Calculated properties

reaction Ir(MeCp)(chd)* → Ir(cyclo[C(CH2)CHCHCHCH])(chd)* + H* on Ir(211) precovered with 1.6 (MeCp) per nm², 1.82 nm² cell, chd: 1,3-cyclohexadiene by r2SCAN+rVV10//rev-vdW-DF2 (remark: the same calculation in rev-vdW-DF2 missed its lab check on clean surfaces' barriers) → transition-state level on the energy profile, with the gas-phase reactant as zero -2.78 eV, change in transition-state energy from the clean surface, with both energies relative to the gas 1.36 eV
CH3CH2I* dissociation to CH2CH2I* + H* on O/Mo(110) with 10.7 O atoms/nm², supercell area of 1.12 nm² by rev-vdW-DF2 (remark: this method missed its lab check on clean surfaces' barriers; the layer has a lower arrangement that the search missed; the barrier may be too high, as the path starts above the reactants' lowest state; the layer rearranges into a higher form than its reference, and a lower one may exist; any barrier to entering the layer is left out; further bonds break past the saddle) → transition-state level on the energy profile, with the gas-phase reactant as zero -0.05 eV
reaction Rh(C2H4)2(Cp)* → Rh(C2H4)2* + (Cp)* on Rh(111) precovered with 10.2 O per nm², supercell area of 1.57 nm² by r2SCAN+rVV10//rev-vdW-DF2 (remark: the same calculation in rev-vdW-DF2 missed its lab check on clean surfaces' barriers; the barrier may be too high, as the path starts above the reactants' lowest state; DFT didn't follow the whole path; the slab's lower magnetic state isn't used) → transition-state level on the energy profile, with the gas-phase reactant as zero -0.03 eV
the reaction HCOOH* → HCOO* + H* on Ru(0001) precovered with 2.5 acac per nm², 1.59 nm² cell, acac: acetylacetonate by RPBE//rev-vdW-DF2 (remark: any barrier to entering the layer is left out; the top lies below the separated reactants or products) → transition-state level on the energy profile, with the gas-phase reactant as zero 0.44 eV